At the r2SCAN level, Co on Si's site in diamond cubic Si (Fd-3m) (net spin 2 μB at charge -1 and 3 μB at charge -2) (remark: one charge would lose its carrier to a band) shows a ΔQ (-1/-2) of 1.50 amu^½ Å and a maximum atomic displacement between charge states -1 and -2 of 0.09 angstrom.
According to HSE06+D3(BJ)//r2SCAN+rVV10, Ta_6/GaN(10$\bar{1}$0) (clean surface) (unreacted with the surface) (remark: the same calculation in r2SCAN+rVV10 missed its lab check; a larger cell may hold a lower, longer shape; rests on an intact structure that is metastable against reacting with the surface; the flat form isn't level) has an energy of the heaped or upright form less the flat-lying form of 0.80 eV.
At the r2SCAN level, a Zn atom (bonded to 4 O; 3.59 Å from the defect) at an O vacancy holding one H (charge +1; as H on metal; the missing O was bonded to 4 Zn; nearest metals Zn at 2.1 Å, Zn at 2.3 Å, Zn at 2.4 Å, Zn at 2.6 Å and Zn at 3.3 Å) in In-Ga-Zn oxide (amorphous, 1:1:4 metal atomic ratio) (remark: such values missed their lab check; a learned potential made the glass; includes a lasting rearrangement of the glass) shows a ⁶⁷Zn C_Q of -22.4 MHz and a quadrupole asymmetry parameter η of 0.51.
According to ωB97M-V//ωB97X-D3(BJ), gaseous RhCl2(OH)⁻ (anion of: dichloro(hydroxo)rhodium) has a multiplicity of the most stable spin state of 2.
At the r2SCAN level, the 11 non-hydroxyl O atoms (those within 4 Å of the defect) at interstitial H (charge -1; as a hydroxyl; nearest metals Ga at 2.6 Å, In at 2.6 Å, In at 2.6 Å, In at 2.7 Å and In at 3.2 Å) in amorphous indium gallium oxide with an atomic In:Ga ratio of 1:1 (remark: not checked against measurements; a learned potential made the glass; it may ionize in a larger cell; metals trap two of the electrons, and in HSE06 such forms are almost never as stable as charge +1; without the cell's charged background, about 0.2 eV higher per unit of positive charge) shows an average defect-induced change in the initial-state O 1s binding energy of the same atoms of -0.14 eV.
At the r2SCAN+rVV10 level, an anatase cell of 16 TiO$_{2}$ units in which magnesium replaces 1 of the titanium atoms and 1 oxygen atom is missing (lowest arrangement found, stress-free, space group Pm, the ideal anatase cell's axes a ≤ b) (remark: not checked against measurements) shows a unit-cell dimension a of 3.765 angstrom, a b-axis length of 3.794 angstrom, a unit-cell dimension c of 9.660 angstrom, a unit-cell volume per formula unit (V/Z) of 34.50 Å³ and a largest departure of a unit-cell angle from 90° of 0.3 °.
According to r2SCAN-D4//ωB97X-D3(BJ), gaseous RuI(CO)⁺ (triplet, cation of: carbonyliodoruthenium) has an electronic energy of the S = 2 state relative to the S = 1 state of 0.52 eV.
At the PBEsol level, wurtzite-phase Zn$_{0.67}$Mg$_{0.33}$O in which sulfur occupies 2.08% of the anion positions (stress-free, one quasi-random Zn32Mg16O47S cell) (remark: the same calculation in r2SCAN+rVV10 missed its lab check) shows a basal-plane high-frequency permittivity ε$_{∞}$,11, 3 ∥ c of 4.15 and an ε$_{zz}$^∞ (z ∥ c) of 4.25.
At the r2SCAN+rVV10//rev-vdW-DF2 level, SiH$_{3}$OC(CH$_{3}$)(CHC(CH$_{3}$)(O))* → SiH$_{3}$* + acac* on Ir(111) (acac: acetylacetonate) (remark: the same calculation in rev-vdW-DF2 missed its lab check; a lower, chelated state may have been missed; the path may rise further; the barrier may be far too high, as the path may not begin at the reactant's lowest pose; it probably has a faster way to split; only an estimate, as no saddle converged; further bonds break past the saddle) shows an E$_{TS}$ − E$_{IS}$, with the adsorbed reactant as initial state of 0.85 eV.
At the LDA level, a perovskite cell of 8 BaTiO$_{3}$ units with 4 of its barium atoms replaced by calcium (one quasi-random cell, stress-free, space group Pmm2, pseudocubic axes a ≤ b ≤ c, single domain at 0 K and fixed strain) (remark: the same calculation in r2SCAN+rVV10 missed its lab check; the perovskite cell's tilts and polarity may come from its cation order; the cell is polar, so this may be a frozen ferroelectric's response) shows a b-axis large-signal dielectric constant κ for a ±1 MV/cm field swing of 161, an electric-field-induced polarisation in the b direction under 1 MV/cm of 14.15 μC/cm² and an ESD at 1 MV/cm along b of 5.54 J/cm³.
According to optB88-vdW//rev-vdW-DF2, the reaction HCOO* → HCO* + O* on Rh(211) (remark: not checked against measurements) has an energy of reaction with all species adsorbed separately of 0.52 eV.
At the ωB97M-V//ωB97X-D3(BJ) level, gaseous CBr3 (name: tribromomethyl radical) shows an energy change of the cation on relaxation from the neutral geometry of -0.36 eV and an energy change on structural relaxation of the anion after vertical electron attachment of -1.16 eV.
According to HSE06, Ga$_{Si}$ in 4H-silicon carbide (on the 2b site with 4 C neighbours at a mean 1.89 Å, with the pure elements as reservoirs) (remark: not checked against measurements) has a defect formation energy at mid-gap of 1.75 eV, a stable charge state q at midgap E$_{F}$ of -1 e, a defect formation energy of the 0 charge state for E$_{F}$ at the valence band edge of 2.98 eV and a defect formation energy of the -1 charge state for E$_{F}$ at the valence band edge of 3.31 eV.
At the rev-vdW-DF2 level, an ordered monolayer of the silanetriol C2H8O3Si (O-H* + R-Si(OH)3 → O-Si(OH)2R* + H2O, R = ethyl) on hydroxylated α-Al$_{2}$O$_{3}$(0001) surface with 15.3 bridging OH groups per nm² (3.41 molecules per nm², 2 per cell) (remark: this kind of calculation missed its lab check; such changes were mostly too negative; the silanes aren't cross-linked) shows a work function change upon coating (vacuum level shift, no band bending) of 1.42 eV.
According to optB88-vdW//rev-vdW-DF2, SiCl$_{2}$OH(ads) → SiCl$_{2}$(ads) + OH(ads) on Si-terminated t-WSi$_{2}$(112) (remark: the same calculation in rev-vdW-DF2 missed its lab check; no saddle, as the path falls straight to the products; the top lies below the separated reactants or products) has an energy barrier of the proposed pathway from the adsorbed reactant of -0.03 eV.
According to r2SCAN+rVV10//rev-vdW-DF2, scandium trialuminide (110) (No. 221) (outer planes as cut: AlSc/Al2/AlSc/Al2 at depths of 0.0/1.4/2.9/4.3 Å) (remark: not checked against measurements) has an electron work function of 3.72 eV.
Experimentally, MoSi2 (I4/mmm) has a work function of 4.73 eV. According to r2SCAN+rVV10//rev-vdW-DF2, molybdenum disilicide (211) (No. 139) (outer planes as cut: Mo/Si/Si/Mo at depths of 0.0/0.5/0.9/1.4 Å, axes: 3.2 × 3.2 × 7.9 Å) (remark: not checked against measurements) has an electron work function of 3.75 eV.
According to a mean-field microkinetic model on rev-vdW-DF2 (worse than guessing on published processes), thermal ALD of Mo on Mo(110) from MoOCl3, then CO (doses: 10 Pa for 2 s then 100 Pa for 10 s, with 5 s purges) (remark: this model missed its lab check; saturation is unsure, as dense layers rebuild the surface; no growth of Mo, with solid C favoured; that may be false, as this functional puts deposition too far uphill; not yet steady) has a net areal density of Mo atoms added per cycle at 400 °C of 0.051 atoms/nm².
According to rev-vdW-DF2, the reaction CH3CH2OH* → CH3CHOH* + H* on Ru(0001) precovered with 1.3 PhEt per nm² (1.59 nm² cell, PhEt: ethylbenzene) has a breaking C-H bond distance at the TS of 1.49 angstrom, a ν‡ (magnitude of the imaginary frequency, fixed slab) of 907 cm^-1, a net adsorbate charge at the transition state from Bader analysis of -0.18 e and a ZPE correction to E$_{a}$,fwd of -0.17 eV.
At the HSE06 level, Se$_{O}$ in monoclinic hafnium oxide (on the 4e site with 3 Hf + 1 O neighbours at a mean 2.19 Å) (remark: a further charge may be stable; a charge may not be stable) shows a lowest charge state that is stable of -2 e.
At the r2SCAN+rVV10 level, ZrO$_{2}$ (polar orthorhombic Pca2₁) doped with Mg on 3.12% of the cation sublattice and charge-balanced by vacancies on 1.56% of O sites ((111) film at -2% biaxial strain, one quasi-random Zr31MgO63 cell) (remark: not checked against measurements) shows a one third of the trace of the static dielectric tensor at fixed strain of 24.0, an out-of-plane static relative permittivity of the film, strain-clamped of 25.5, an average high-frequency dielectric constant ε$_{∞}$ of 4.98, a static relative permittivity ε$_{r}$ along the long axis a at constant strain of 20.1, a low-frequency dielectric constant along [010], clamped cell of 24.5 and an ε$_{cc}$(0) at fixed strain, c being the polar axis of 27.4.
According to rev-vdW-DF2//PBE0-D3(BJ), the gas-phase reaction AlH2(EtCp) → AlH + cyclo[C(CH2CH3)CHCH2CHCH] (remark: the same calculation in ωB97M-V missed its lab check on main-group barriers; the saddle lies below the separated products; a bond opens before this saddle, over an unknown barrier) has a one-step enthalpy of activation, 298 K of 167.1 kJ mol⁻¹.
According to transition-state theory on rev-vdW-DF2//r2SCAN+rVV10, 1-hexyne adsorbed on a-SiO$_{2}$ with an OH site density of 4.1 sites/nm² (1.45 nm² cell) (remark: not checked against measurements; one patch of a glass that a learned potential made; the slab has a lower form) has a molecular desorption activation energy from the local Arrhenius slope at 250 °C of 0.77 eV, a decadic logarithm of the molecular desorption rate constant in s⁻¹ at 150 °C of 8.0, a decadic logarithm of the molecular desorption rate constant in s⁻¹ at 250 °C of 9.8, a decadic logarithm of the molecular desorption rate constant in s⁻¹ at 350 °C of 11.0 and a decadic logarithm of the molecular desorption rate constant in s⁻¹ at 450 °C of 11.8.
According to PBEsol, a single W adatom on Pd(111) has a minimum adatom–Pd distance at the TS of the lowest-barrier hop of 2.26 angstrom, an adatom z coordinate at the saddle point of the easiest hop, with the clean surface's topmost atom at z = 0 of 1.44 angstrom, a q$_{Bader}$(TS), lowest-barrier hop of 0.88 e and an absolute Hirshfeld spin moment of the adatom at the saddle point of the easiest hop of 0.00 Bohr magnetons.